First-principles data

splitting of the silicon–fluorine bond of SiH(SiH$_3$)$_2$–F (a cluster mimicking silicon etched with a halogen) by OH⁻ in water, 3 additional explicit H₂O, etchant at 1 mol L⁻¹, associative reaction path | LC-ωPBE-D3(BJ)/SMD//B3LYP-D4 (remark: this method missed its lab check; in ωB97M-V/SMD it lies below a neighboring minimum, so is no barrier from that side) | Gibbs free energy of the first transition state (Si-O bond formation and 2 H transfers) relative to the separated reactants at 25 °C: 33.6 kJ mol⁻¹
aqueous cleavage of the Si-Br bond of Si(SiH3)3-Br (a cluster model of silicon after a halogen's etch) by HO2⁻ (keeping its O-O bond), 3 additional explicit H₂O, etchant at 1 mol L⁻¹, associative reaction path | ωB97M-V/C-PCM//B3LYP-D4 (remark: this method missed its lab check; no saddle was found, so a constrained structure stands in for it; in ωB97M-V/SMD it lies below a neighboring minimum, so is no barrier from that side) | ΔG‡(TS1) vs. separated reactants (Si–O formation, 25 °C): 26.1 kJ mol⁻¹
the aqueous cleavage of the Si-H bond of Si(SiH3)(PH2)(OH)-H (a cluster model of silicon with phosphorus) by water, 3 further explicit waters, in pure water, associative path | PBE0-D3(BJ)/SMD//B3LYP-D4 (remark: this method missed its lab check; in ωB97M-V/SMD it lies below a neighboring minimum, so is no barrier from that side) | Gibbs free energy of the first transition state (Si-O bond formation and 2 H transfers) relative to the separated reactants at 25 °C: 71.2 kJ mol⁻¹
Ge-H bond cleavage in GeH(SiH$_3$)F-H (SiGe cluster model) by aqueous HF$_2$⁻, 3 additional explicit H₂O, etchant at 1 mol L⁻¹, associative reaction path | PBE0-D3(BJ)/SMD//B3LYP-D4 (remark: this method missed its lab check; no saddle was found, so a constrained structure stands in for it) | ΔG‡(TS1) vs. separated reactants (Ge–F formation, 25 °C): 30.1 kJ mol⁻¹
aqueous cleavage of the In-O bond of In(OH)2(H2O)-OSn(OH)3 (a cluster model of an oxide of In, Ga, Zn or Sn, such as IGZO or ITO) by H3PO4, 3 additional explicit water molecules, 1 M etchant, pathway in which the metal first binds the incoming group | ωB97M-V/SMD//B3LYP-D4 (remark: this method missed its lab check; in ωB97M-V/SMD it lies below a neighboring minimum, so is no barrier from that side; includes the metal's uptake of water; the metal may hold too few waters; forms with a further bridge, which can be much lower, were left out) | ΔG‡(TS1) vs. separated reactants (In–O formation, 25 °C): -82.9 kJ mol⁻¹
aqueous Ge–H oxidation of GeF$_3$-H with HO$_2$⁻ as the oxidizing agent, stepwise oxidation mechanism, 3 additional explicit waters, etchant concentration 1 mol/L | DLPNO-CCSD(T)/CBS//B3LYP-D4 plus ωB97M-V/SMD solvation (remark: this method missed its lab check; no saddle was found, so a constrained structure stands in for it; in ωB97M-V/SMD it lies below a neighboring minimum, so is no barrier from that side) | ΔG‡(TS1) vs. separated reactants (Ge–O formation, 25 °C): 29.0 kJ mol⁻¹
hydrolysis of the Si–O bond in the SiO$_2$ cluster model Si(OH)$_3$-OSiH$_3$ by H2O in aqueous solution, associative pathway in pure water, 3 extra explicit H2O | ωB97M-V/SMD//B3LYP-D4 (remark: this method missed its lab check; in ωB97M-V/SMD it lies below a neighboring minimum, so is no barrier from that side) | ΔG‡(TS1) vs. separated reactants (Si–O formation, 25 °C): 54.0 kJ mol⁻¹ | relative Gibbs energy of TS2 (2 H transfers, 25 °C, separated reactants = 0): 82.8 kJ mol⁻¹ | Gibbs free energy change at 25 °C from the isolated reactants to the third transition state (transfer of hydrogen): 79.6 kJ mol⁻¹
aqueous cleavage of the Si-O bond of Si(OH)3-OH by H2O2 (keeping its O-O bond), 3 additional explicit H₂O, etchant at 1 mol L⁻¹, associative reaction path | ωB97M-V/C-PCM//B3LYP-D4 (remark: this method missed its lab check; in ωB97M-V/SMD it lies below a neighboring minimum, so is no barrier from that side) | first transition-state free energy with respect to infinitely separated reactants (silicon–oxygen bond formation and hydrogen transfer, 25 °C): 73.6 kJ mol⁻¹ | relative Gibbs energy of TS2 (hydrogen transfer, 25 °C, separated reactants as zero): 72.3 kJ mol⁻¹
Si–O bond-breaking reaction in aqueous HF$_2$⁻ etching of strained SiO$_2$, modeled at SiF$_2$-O in the ring cluster SiF$_2$O(SiH$_2$O), 3 additional explicit H₂O, etchant at 1 mol L⁻¹, associative reaction path | LC-ωPBE-D3(BJ)/SMD//B3LYP-D4 (remark: this method missed its lab check; no saddle was found, so a constrained structure stands in for it) | ΔG‡(TS1) vs. separated reactants (Si–O formation, 25 °C): 32.7 kJ mol⁻¹
the aqueous cleavage of the Si-F bond of SiH3-F by acid hydrolysis with H3O⁺, 3 further explicit waters, etchant at 1 mol/L, associative path | ωB97M-V/C-PCM//B3LYP-D4 (remark: this method missed its lab check; no saddle was found, so a constrained structure stands in for it; probably too high, as the hydronium must stay beside the bond) | ΔG‡(TS1) vs. separated reactants (Si–O formation, 25 °C): 61.9 kJ mol⁻¹
splitting of the silicon–fluorine bond of Si(SiH$_3$)$_3$–F (a cluster mimicking silicon etched with a halogen) by OH⁻ in water, 2 additional explicit H₂O, etchant at 1 mol L⁻¹, associative reaction path | ωB97M-V/C-PCM//B3LYP-D4 (remark: this method missed its lab check; no saddle was found, so a constrained structure stands in for it; in ωB97M-V/SMD it lies below a neighboring minimum, so is no barrier from that side) | first transition-state free energy with respect to infinitely separated reactants (silicon–oxygen bond formation and hydrogen transfer, 25 °C): 36.1 kJ mol⁻¹
the aqueous cleavage of the Si-O bond of SiH2(SiH3)-OH (a cluster model of silicon) by F⁻, 3 further explicit waters, etchant at 1 mol/L, associative path | ωB97M-V/C-PCM//B3LYP-D4 (remark: this method missed its lab check; no saddle was found, so a constrained structure stands in for it) | ΔG‡(TS1) vs. separated reactants (Si–F formation, 25 °C): 45.5 kJ mol⁻¹ | Gibbs energy of the Si–O cleavage/H-transfer transition state TS2 at 25 °C relative to the reactants at infinite separation: 85.7 kJ mol⁻¹
the aqueous cleavage of the Si-Ge bond of SiH2F-GeH3 (a cluster model of SiGe) by water, 3 further explicit waters, in pure water, associative path | LC-ωPBE-D3(BJ)/SMD//B3LYP-D4 (remark: this method missed its lab check; in ωB97M-V/SMD it lies below a neighboring minimum, so is no barrier from that side) | Gibbs free energy of the first transition state (Si-O bond formation and 2 H transfers) relative to the separated reactants at 25 °C: 62.4 kJ mol⁻¹
the aqueous cleavage of the Si-H bond of Si(SiH3)(CH3)(OH)-H (a cluster model of silicon with carbon) by water, 3 further explicit waters, in pure water, associative path | ωB97M-V/C-PCM//B3LYP-D4 (remark: this method missed its lab check; in ωB97M-V/SMD it lies below a neighboring minimum, so is no barrier from that side) | first transition-state free energy with respect to infinitely separated reactants (silicon–oxygen bond formation and hydrogen transfer, 25 °C): 108.2 kJ mol⁻¹
the aqueous oxidation of the Si-Si bond of Si(OSiH3)(SiH3)2-SiH3 (a cluster model of silicon under its native oxide) by HO2⁻, 3 further explicit waters, etchant at 1 mol/L, multistep oxidation | ωB97M-V/SMD//B3LYP-D4 (remark: this method missed its lab check; in ωB97M-V/SMD it lies below a neighboring minimum, so is no barrier from that side) | ΔG‡(TS1) vs. separated reactants (Si–O formation, 25 °C): 15.1 kJ mol⁻¹
aqueous cleavage of the Si-O bond of SiH-O at a corner of the cage Si4O6, whose other corners bear H (a cluster model of hydrogen silsesquioxane) by F⁻, 3 additional explicit H₂O, etchant at 1 mol L⁻¹, associative reaction path | PBE0-D3(BJ)/SMD//B3LYP-D4 (remark: this method missed its lab check; no saddle was found, so a constrained structure stands in for it; in ωB97M-V/SMD it lies below a neighboring minimum, so is no barrier from that side) | ΔG‡(TS1) vs. separated reactants (Si–F formation, 25 °C): 39.8 kJ mol⁻¹
the aqueous oxidation of the Si-H bond of Si(OSiH3)3-H (a cluster model of silicon's native oxide) by peracetic acid with HF, 3 further explicit waters, etchant at 1 mol/L, its parts already together, multistep oxidation | r2SCAN-D4/SMD//B3LYP-D4 (remark: this method missed its lab check; in ωB97M-V/SMD it lies below a neighboring minimum, so is no barrier from that side) | first transition-state free energy with respect to infinitely separated reactants (silicon–oxygen bond formation and hydrogen transfer, 25 °C): 62.7 kJ mol⁻¹
aqueous cleavage of the Si-Si bond of SiH2(OH)-SiH2BH3⁻ (a cluster model of boron-doped silicon) by HF2⁻, 3 additional explicit H₂O, etchant at 1 mol L⁻¹, associative reaction path | DLPNO-CCSD(T)/CBS//B3LYP-D4 plus ωB97M-V/SMD solvation (remark: this method missed its lab check; no saddle was found, so a constrained structure stands in for it; continuum solvation is poor at so high a charge) | ΔG‡(TS1) vs. separated reactants (Si–F formation, 25 °C): 54.2 kJ mol⁻¹
H$_3$PO$_4$-assisted aqueous reaction Si(NH$_2$)$_2$(OH)-OSiH$_3$ + H2O (Si–O cleavage, Si oxynitride cluster model), 3 additional explicit H₂O, etchant at 1 mol L⁻¹, associative reaction path | ωB97M-V/SMD//B3LYP-D4 (remark: this method missed its lab check; the vibrations don't confirm a saddle) | first transition-state free energy with respect to infinitely separated reactants (silicon–oxygen bond formation and hydrogen transfer, 25 °C): 11.1 kJ mol⁻¹
Ga–As bond cleavage in Ga(OH)$_2$(H$_2$O)-AsH$_2$ (a cluster model of GaAs) by H$_3$PO$_4$ in aqueous solution, 1 further explicit water, etchant at 1 mol/L, a path on which the metal first binds the new group | r2SCAN-D4/SMD//B3LYP-D4 (remark: this method missed its lab check; includes the metal's uptake of water; the metal may hold too few waters) | ΔG‡(TS1) vs. separated reactants (Ga–O formation, 25 °C): 5.2 kJ mol⁻¹ | G(first intermediate) − G(separated reactants) at 25 °C (intermediate with the bond intact and a new non-water group on the metal): -45.3 kJ mol⁻¹ | relative Gibbs energy of TS2 (2 H transfers, 25 °C, separated reactants = 0): 7.4 kJ mol⁻¹ | Gibbs free energy of the second intermediate (bond intact, new non-water ligand on the metal) relative to the separated reactants at 25 °C: -10.7 kJ mol⁻¹ | Gibbs energy ΔG of the post-reactive complex relative to the reactants at infinite separation (25 °C): -31.8 kJ mol⁻¹
aqueous Si–N hydrolysis of the SiF$_3$-N(SiH$_3$)$_2$ cluster model of SiN_x with water as the attacking species, associative pathway in pure water, 3 extra explicit H2O | ωB97M-V/C-PCM//B3LYP-D4 (remark: this method missed its lab check; no saddle was found, so a constrained structure stands in for it) | first transition-state free energy with respect to infinitely separated reactants (silicon–oxygen bond formation and hydrogen transfer, 25 °C): 34.6 kJ mol⁻¹
OH⁻ attack on a Ga(OH)$_2$(H$_2$O)-AsH$_2$ cluster representing GaAs with Ga–As bond rupture in aqueous medium, reactants plus 6 explicit H2O, etchant conc. 1 M, hydrolysis route | ωB97M-V/C-PCM//B3LYP-D4 (remark: this method missed its lab check; no saddle was found, so a constrained structure stands in for it; includes the metal's uptake of water; the metal may hold too few waters) | Gibbs energy of the first transition state relative to the separated reactants (Ga-As breaks, 25 °C): 1.6 kJ/mol
the aqueous cleavage of the Si-O bond of SiF3-OSiH3 (a cluster model of SiO2) by NH3, 3 further explicit waters, etchant at 1 mol/L, associative path | ωB97M-V/SMD//B3LYP-D4 (remark: this method missed its lab check; no saddle was found, so a constrained structure stands in for it) | ΔG‡(TS1) vs. separated reactants (Si–O formation, 25 °C): 32.6 kJ mol⁻¹
the aqueous cleavage of the Si-O bond of SiF3-OSi(OSiH3)3 (a cluster model of SiO2) by H3PO4, 3 further explicit waters, etchant at 1 mol/L, associative path | ωB97M-V/C-PCM//B3LYP-D4 (remark: this method missed its lab check; in ωB97M-V/SMD it lies below a neighboring minimum, so is no barrier from that side) | ΔG‡(TS1) vs. separated reactants (Si–O formation, 25 °C): 17.8 kJ mol⁻¹ | relative Gibbs energy of TS2 (hydrogen transfer, 25 °C, separated reactants as zero): 44.8 kJ mol⁻¹